Calculated properties

Within SCAN+rVV10, the (010) surface plane of Y2PdAuAl4 (Amm2) (8.7 Å film) is found to have a D(E) averaged from about 0.2 eV below to about 0.2 eV above EF of 0.486 states/eV per atom.
The (110) surface plane of Cs2NaTiBr6 (Fm-3m) (11.5 Å film) was studied in DFT-LDA, where its D(E) averaged from about 0.2 eV below to about 0.2 eV above EF equals 0.740 states/eV per atom, its spin polarisation in the vicinity of the Fermi level equals 100 % and its max. atomic spin moment ms equals 1.117 Bohr magnetons.
Within SOGGA, the (11-20) surface plane of Ti4C2PSe (P-6m2) (6.4 Å film) is found to have a D(E) averaged from about 0.2 eV below to about 0.2 eV above EF of 0.549 states/eV per atom.
Within PBEsol+D3, the (100) surface plane of Sn2Ge3C (Imm2) (9.7 Å film) is found to have a D(E) averaged from about 0.2 eV below to about 0.2 eV above EF of 0.264 states/eV per atom.
The (11-20) surface plane of BaLaTe2 (R-3m) (7.0 Å film) was studied in rMS-RPBEl, where its D(E) averaged from about 0.2 eV below to about 0.2 eV above EF equals 0.518 states/eV per atom.
A film with its surfaces parallel to the (100) planes of Pt2AgZn2 (about 7 Å thick (on the ordered crystal's own axes), with Rh for the outermost Pt) was studied in HSE06 hybrid DFT, where its D(E) averaged from about 0.2 eV below to about 0.2 eV above EF equals 0.356 states/eV per atom.
Within vdW-DF2, W2Co3Pt4 (C2/m) is found to have a D(E) averaged from about 0.2 eV below to about 0.2 eV above EF of 0.875 states/eV per atom, a spin polarisation in the vicinity of the Fermi level of -39.69 % and a max. atomic spin moment ms of 1.009 Bohr magnetons.
Within DFT (PBEsol), the (100) surface plane of Au5Ag (Cmmm) (12.4 Å film) is found to have a D(E) averaged from about 0.2 eV below to about 0.2 eV above EF of 0.273 states/eV per atom.
The (10-10) surface plane of Au7Ag2 (P-31m) (8.6 Å film) was studied in PBEsol+SOC (remark: doubtful), where its D(E) averaged from about 0.2 eV below to about 0.2 eV above EF equals 0.236 states/eV per atom.
Y4Co4Ga (C2/m) was studied in HSE06 hybrid DFT, where its D(E) averaged from about 0.2 eV below to about 0.2 eV above EF equals 0.491 states/eV per atom.
The (10-10) surface plane of HfPtAl (P-62m) (6.1 Å film) was studied in HSE06 hybrid DFT, where its D(E) averaged from about 0.2 eV below to about 0.2 eV above EF equals 0.617 states/eV per atom.
Within DFT-LDA, a (110) film of HfAgCuIn (about 14 Å thick) is found to have a D(E) averaged from about 0.2 eV below to about 0.2 eV above EF of 0.444 states/eV per atom.
VTe3 (P2_1/m) was studied in vdW-DF-C09, where its D(E) averaged from about 0.2 eV below to about 0.2 eV above EF equals 0.543 states/eV per atom, its spin polarisation in the vicinity of the Fermi level equals 31.04 % and its max. atomic spin moment ms equals 0.742 Bohr magnetons.
Within HISS, Y3CuAl3Si2 (P-62m) is found to have a D(E) averaged from about 0.2 eV below to about 0.2 eV above EF of 0.331 states/eV per atom.
The (11-20) surface plane of Ti2InN (R-3m) (4.6 Å film) was studied in DFT (PBEsol), where its D(E) averaged from about 0.2 eV below to about 0.2 eV above EF equals 0.524 states/eV per atom.
Within BEEF-vdW, a film with its surfaces parallel to the (001) planes of BaNiSi (about 8 Å thick (on the ordered crystal's own axes)) is found to have a D(E) averaged from about 0.2 eV below to about 0.2 eV above EF of 0.836 states/eV per atom.